NaSr4SiS4 (space group C2, monoclinic) by HSE06 -> calculated E_g (direct) 1.77 eV, calculated E_gap with SO coupling 1.41 eV
CuPt-ordered GaAlAs2 by HSE06 -> calculated E_g (direct) 1.69 eV, mass density 4.46 g/cm³, energy above the lowest-energy combination of other phases 3 meV/atom